First-principles data

| Formula | Symmetry | System | Theory | Remark | Result |
|---|---|---|---|---|---|
| non-crystalline In–Ga–Zn oxide with [In]:[Ga]:[Zn] = 3:2:1 | - | Ga atom (neighbours O at 1.83, 1.84, 2.06 and 2.30 Å; H at 1.59 Å; nearest metal Zn at 3.00 Å; 1.59 Å from the defect) at an O vacancy holding one H (charge -1; as H on metal; the missing O was bonded to 2 In and 2 Ga; nearest metals Ga at 1.6 Å, In at 2.1 Å, Ga at 2.2 Å, In at 2.8 Å and Zn at 3.4 Å) | r²SCAN ΔSCF | not checked against measurements; a learned potential made the glass; it may ionize in a larger cell; metals trap two of the electrons, and in HSE06 such forms are almost never as stable as charge +1; without the cell's charged background, about 0.2 eV higher per unit of positive charge | ΔEB(Ga 2p) with respect to the pristine-film Ga average -0.46 eV |
| pristine InP(110) | - | Hf atom (bonded to 3 N and 5 C) of intact adsorbed HfCp(NMe2)3, coverage 0.68 per nm² | r²SCAN on r²SCAN+rVV10 geometries | - | initial-state Bader charge of Hf (no core hole) 2.28 e; final-state Bader charge of Hf, including the core-hole charge 2.23 e; extra electrons in the adsorbate's Bader volumes with the core hole relative to the ground state (overestimate of charge transfer) 0.17 |
| the aqueous cleavage of the Si-N bond of Si(OH)3-NH2 (a cluster model of silicon nitride) by F⁻ | - | 6 further explicit waters, etchant at 1 mol/L, associative path | r²SCAN-D4/SMD//B3LYP-D4 | this method missed its lab check; ωB97M-V's Si-N barriers are far below those from measured etch rates | Gibbs free energy barrier at 25 °C (largest rise from the reactants or any preceding minimum) 28.7 kJ mol⁻¹; log10 k (Eyring, per bond, k in s⁻¹, 25 °C, 1 M etchant) 7.8 |
| aqueous acid attack by H₃O⁺ on cluster-modeled GeO₂ (Ge(OH)₃-OGe(OH)₃) with hydrolytic Ge-O bond rupture | - | 2 further explicit waters, etchant at 1 mol/L, an alternative to the lowest path found, associative path | r²SCAN-D4/SMD//B3LYP-D4 | this method missed its lab check; probably too high, as the hydronium must stay beside the bond | Gibbs free energy barrier at 25 °C (largest rise from the reactants or any preceding minimum) 49.8 kJ mol⁻¹ |
| (0001)-oriented LaF₃ surface | - | reaction La(tfac)2* + F* → La vacancy + LaF(tfac)2(g) (tfac = trifluoroacetylacetonate) at a top La atom (originally bonded to 9 F), 1.33 nm² cell | RPBE//r²SCAN+rVV10 | not checked against measurements; a state may be metastable | etch product desorption energy 1.02 eV |
| a-Ga-Zn-O (cation ratio Ga:Zn = 1:2) | - | O atom (bonded to 1 Ga and 3 Zn; 3.44 Å from the defect) at an O vacancy (charge +2; the missing O was bonded to 1 Ga and 2 Zn; nearest metals Zn at 1.8 Å, Ga at 1.9 Å, Zn at 2.2 Å, Ga at 3.1 Å and Zn at 3.4 Å) | r2SCAN meta-GGA | such values missed their lab check; a learned potential made the glass; includes a lasting rearrangement of the glass | ¹⁷O NMR quadrupolar coupling parameter C_Q -2.38 MHz; quadrupole asymmetry parameter η 0.40 |
| oxygen vacancy in low-density amorphous InGaZnO₄ (5.24 g/cm³) | - | mean over sites | HISS + transition-state theory with r²SCAN prefactors | a learned potential made the glass; not checked against measurements | lg(k/s⁻¹) of lowest-barrier vacancy hopping at 100 °C in charge state +2 2.0; lg(k/s⁻¹) of lowest-barrier vacancy hopping at 250 °C in charge state +2 5.2 |
| decomposition of surface-bound Ir(CH₂CHCH₂)₃ to surface-bound Ir(CH₂CHCH₂)₂(CH₂CHCH) and H on Ir(111) with 1.9 coadsorbed CH₂CHCH₂ per nm² | - | 1.61 nm² cell | rev-vdW-DF2 | - | transition-state C–H bond length for the bond being broken 1.45 Å; ν‡ (magnitude of the imaginary frequency, fixed slab) 560 1/cm; Bader charge on the adsorbate in the transition state (net) -0.10 e; change in forward activation energy on including zero-point energy -0.07 eV |
| Zr_Se in free-standing monolayer 2H-WSe₂ | - | - | dielectric-dependent range-separated hybrid r²SCAN | a charge is only barely stable | stable charge state at midgap Fermi level 0.00 e; most positive stable charge state 1 e; most negative thermodynamically stable charge -1 e |
| hafnium-doped α-Ga₂O₃ (R-3c), 6.25% Ga-site substitution, 2.6×10²¹ cm⁻³ | - | periodic array of neutral dopants, at the undoped r2SCAN lattice, no spin-orbit coupling | r2SCAN meta-GGA | not checked against measurements | zone-folding-corrected Fermi velocity ratio vF(doped)/vF(undoped band) 0.92; Fermi-surface spectral weight of the unfolded band 89 %; projection of the band onto Hf atoms at the Fermi surface 5.3 %; projected weight of the undoped band on the atom to be replaced, at the Fermi surface 3.2 % |
| non-crystalline In–Ga–Zn oxide with [In]:[Ga]:[Zn] = 1:4:1 | - | Ga atom (bonded to 4 O; to 5 O without the defect; 3.66 Å from the defect) at an O vacancy (charge 0; the missing O was bonded to 3 Ga; nearest metals Ga at 1.4 Å, Ga at 1.7 Å, Ga at 2.0 Å, Ga at 3.3 Å and Ga at 3.7 Å) | HSE06 on r²SCAN geometries | such values missed their lab check; a learned potential made the glass; includes a lasting rearrangement of the glass | C_Q(⁷¹Ga) 16.3 MHz |
| cathodic reaction of [Sn(C₆H₄O₂)(OH)₃(H₂O)]⁻ with 2 H⁺ and 2 e⁻ to give [Sn(C₆H₄O₂)(OH)]⁻ and 3 H₂O in aqueous media | - | ligand, in any protonation state: catecholate | ωB97M-V/C-PCM//B3LYP-D4 with no outer waters | the same calculation in ωB97M-V/SMD missed its lab check | standard half-cell reduction potential versus SHE 0.21 V |
| glassy In₂O₃ | - | O atom (bonded to 4 In; 3.10 Å from the defect) at an O vacancy with one H 2.5 Å away (charge -1; as H on metal; the missing O was bonded to 3 In; the metals nearest to the vacant site are In at 1.7 Å, In at 2.0 Å, In at 2.5 Å, In at 3.3 Å and In at 4.0 Å) | r2SCAN meta-GGA | not checked against measurements; a learned potential made the glass; it may ionize in a larger cell; metals trap two of the electrons, and in HSE06 such forms are almost never as stable as charge +1; without the cell's charged background, about 0.2 eV higher per unit of positive charge; with the core hole its sign may differ | O 1s binding energy shift without final-state effects, relative to the O average in the defect-free film 0.37 eV; initial-state O 1s core-level binding energy shift relative to the same atom in the defect-free structure 0.10 eV |
| 4H-SiC | P63mc | Be on Si's site next to Sc on Si's site, 4H polytype, charge -2, spin 1/2, on the hexagonal site of Si and the quasi-cubic site of Si, about Cs symmetry, nucleus: C with 3 Si at 1.87 to 1.88 Å, 1 Be at 1.92 Å and 1 Sc at 2.79 Å, 3.2 Å from the atom with the most spin | DD-PBE0 on HSE06 geometries | - | isotropic ¹³C hyperfine coupling constant 5.02 MHz; ¹³C anisotropic hyperfine parameter b (A∥ = a + 2b) 2.75 MHz; local spin population from Voronoi analysis 0.026 electrons |
| hydroxylated HfO₂(-111) of the monoclinic phase, with 2.3 terminal and 2.3 bridging OH groups and 2.3 H₂O per nm² | - | reaction O-H* + Hf(NEtMe)4 → O-Hf(NEtMe)3* + HNEtMe (first ligand exchange), 1.31 nm² cell | r²SCAN+rVV10 | not checked against measurements | final-state energy with the by-product desorbed, referenced to the isolated reactants (best site found) -2.51 eV; reaction energy ΔE from non-interacting reactants to adsorbed products, desorption not included -1.70 eV |
| tetragonal NbAl₃ (niobium trialuminide) | I4/mmm | D022 structure, in uniaxial strain normal to (001), lateral lattice held | r2SCAN meta-GGA | past the first instability in r2SCAN | deformation energy ΔE at 18% strain in tension 331.5 meV atom⁻¹; deformation energy ΔE at 21% strain in tension 423.2 meV atom⁻¹; deformation energy ΔE at 24% strain in tension 517.5 meV atom⁻¹; deformation energy ΔE at 27% strain in tension 612.1 meV atom⁻¹; deformation energy ΔE at 30% strain in tension 705.1 meV atom⁻¹ |